First-principles data

At the HSE06@PBE level, a sheet of Sn4Se5S3 [Cm] (2 layers) (remark: doubtful) shows a conduction band minimum below the vacuum level of 5.20 eV. At the vdW-DF-cx level, an ultrathin sheet of lanthanum iodide [#148] (number of layers: 2) shows a conduction band minimum below the vacuum level of 3.81 eV. At the DFT (PBE) level, the (11-20) surface of InGaZnO4 [R3m] (8.4 Å film) shows a conduction band minimum below the vacuum level of 4.75 eV. At the PBE0@PBE level, a (010)-oriented surface of Ge1 N4 Si2 [#11] (5.9 Å thin film) shows a conduction band minimum below the vacuum level of 3.71 eV. According to HSE06@PBE, a (110)-oriented surface of zinc blende aluminum nitride (13.9 Å thin film) has a conduction band minimum below the vacuum level of 2.58 eV. As measured, AlN (P63mc) has an electron affinity of 1.9 eV. According to HSE06@PBE, a (11-20)-oriented surface of ordered Hg0.5Zn0.5S [#160] (6.0 Å thin film) has a conduction band minimum below the vacuum level of 4.15 eV. At the revPBE level, an ultrathin sheet of ordered GeS0.5Se0.5 [#11] (number of layers: 4) shows a conduction band minimum below the vacuum level of 3.41 eV. According to DFT (LDA), an ultrathin sheet of ordered MoS1.5Se0.5 has a conduction band minimum below the vacuum level of 4.46 eV. According to DFT (LDA), a (001)-oriented surface of α-cristobalite silica [#92] (8.9 Å thin film) has a conduction band minimum below the vacuum level of 4.87 eV. Experiment gives SiO2 (amorphous) an electron affinity of 0.9 eV (298 K). According to DFT (PBE), a (11-20)-oriented surface of sodium bismuth sulfide [#166] (8.1 Å thin film) has a conduction band minimum below the vacuum level of 2.97 eV. At the HSE06@PBE level, an ultrathin sheet of rhombohedral bismuth(III) selenide (number of layers: 2) shows a conduction band minimum below the vacuum level of 4.92 eV. At the hybrid DFT (HSE06) level, the (110) surface of zinc-blende HgSe [F-43m] (8.7 Å film) shows a conduction band minimum below the vacuum level of 4.50 eV.